DFT results

Task: estimate the r2SCAN result for Al_i at the core of the vacancy-type Frank partial dislocation in silicon (space group Fd-3m) (Burgers vector 1/3⟨111⟩, line along ⟨110⟩, fault plane (111), core structure: 5/7 ring, with every atom fourfold, one defect per 15.4 Å of line) (remark: this method missed its lab check).
Answer: dislocation binding energy with the Fermi level at the middle of the band gap, positive if attractive, defect charge +1 in the bulk and 0 at the dislocation core 1.59 eV and binding energy to the dislocation in charge state +1 (positive = attractive) 1.45 eV